Computed values

With HISS, we obtain for Hf5Ru4Co in P4/mmm a calculated band gap of 0.0 eV.